Calculations on one Cl2 molecule in a-SiO2 after densification (at one cell's bottleneck, in a ring of 8 Si and 8 O atoms, centred 2.12 Å from the nearest atom of the undisturbed glass, closest contact Cl to O 2.65 Å, at the transition state) with r2SCAN+rVV10 (remark: the glass is a bond-switching model; for the intact gas, which may also react with the glass; a lower path may be missing) yield a maximum guest harmonic frequency in the frozen-host approximation of 570 cm⁻¹, a harmonic wavenumber ν̃ of the 2nd highest guest mode in a rigid glass matrix of 270 cm⁻¹, a 3rd largest harmonic wavenumber of the guest species with the host immobilized of 260 cm⁻¹, a 4th largest harmonic wavenumber of the guest species with the host immobilized of 190 cm⁻¹ and a 5th largest harmonic wavenumber of the guest species with the host immobilized of 180 cm⁻¹.